Simulation summary

PBEsol run on ordered Mg0.75Zn0.25Te (P-43m, no. 215) finished: min. optical phonon freq. at Γ (imag. as negative) = 50.56 cm^-1, average high-frequency dielectric constant = 6.340, mean long-wavelength refractive index = 2.518, ne − no = 0.000